AuNi<sub>5</sub>Se<sub>8</sub> (space group F-43m, #216), point defect V<sub>Se</sub><sup>0</sup> (next to 1 Au and 3 Ni), 28-atom host supercell | TM | density of states within about 0.4 eV of the Fermi level 0.617 states/eV per atom
ZrV<sub>2</sub>Te<sub>6</sub>, point defect Bi<sub>Te</sub> (next to 2 V and 1 Zr) in a sheet, 1 of 18 replaced | DFT (PBEsol) | density of states within about 0.4 eV of the Fermi level 0.687 states/eV per atom | spin polarisation near the Fermi level 7.85 % | largest spin moment on one atom 1.063 μB
Be<sub>17</sub>Hf<sub>2</sub> (space group R-3m, #166), point defect Ta<sub>Hf</sub>, 1 of 4 replaced | DFT (PBEsol) | density of states within about 0.4 eV of the Fermi level 0.160 states/eV per atom
Pd<sub>7</sub>Cu<sub>4</sub>Ga (space group P-3m1, #164), point defect Ag<sub>Pd</sub> (next to 6 Cu and 8 Pd), 1 of 21 replaced | HSE06 hybrid DFT | density of states within about 0.4 eV of the Fermi level 0.267 states/eV per atom
Ni<sub>2</sub>Cu<sub>4</sub>Al<sub>9</sub> (space group P-3m1, #164), point defect Co<sub>Cu</sub> (next to 8 Al and 3 Ni), 1 of 12 replaced | r2SCAN+rVV10+SOC | density of states within about 0.4 eV of the Fermi level 0.196 states/eV per atom
SrPd4Ag (space group F-43m), neutral Sr vacancy, 24-atom cell | OFR2 | density of states within about 0.4 eV of the Fermi level 0.604 states/eV per atom
TiIr3O8 (space group R-3), F substituting for O (next to 3 Ir), 1 in 16 | r2SCAN meta-GGA | density of states within about 0.4 eV of the Fermi level 0.466 states/eV per atom
Mg6Ag2Ga (space group P-3m1), neutral Ag vacancy, 36-atom cell | DFT (PBEsol) | density of states within about 0.4 eV of the Fermi level 0.315 states/eV per atom